Calculated properties

hybrid DFT (HSE06) gives In3Zr6C2As (Cm, no. 8) a cell volume per atom of 19.7 Å³/atom.

DFT (PBEsol) predicts that Mg4LaGe3 (P4/mmm, no. 123) has a cell volume per atom of 21.6 Å³/atom.

DFT (PBEsol) gives CrMoV2 (Fm-3m, no. 225) a cell volume per atom of 13.0 Å³/atom.

r2SCAN+D3(BJ) gives ZrYP2 (P4/mmm, no. 123) a cell volume per atom of 20.1 Å³/atom.